Simulation summary

- AuSn3Sb (P21/c, No. 14), (001) facet, film 17.8 angstroms in thickness: HSE06 WF 4.17 eV
- MnPtSe4 (C2/m, No. 12), ultrathin sheet, 2-layer-thick film: rev-vdW-DF2+U (remark: not the ground state) WF 5.58 eV
- HfRhNiZn (I-4m2, No. 119), (100) facet, film 6.0 angstroms in thickness: PBEsol WF 4.22 eV
- Ti3Ta2C4 (C2/m, No. 12), (001) facet, film 13.0 angstroms in thickness: PBEsol WF 3.82 eV
- D019 Fe3Ga (P63/mmc, No. 194), (10-10) facet, film 13.2 angstroms in thickness: r2SCAN WF 4.67 eV
- SrCuMnSe3 (Cmcm, No. 63), (110) facet, film 11.2 angstroms in thickness: r2SCAN WF 4.50 eV
- ZrIrP (P-62m, No. 189), (10-10) facet, film 22.1 angstroms in thickness: PBEsol WF 3.51 eV
- MgYAu2 (P63/mmc, No. 194), (10-10) facet, film 4.0 angstroms in thickness: HSE06 (remark: doubtful) WF 3.45 eV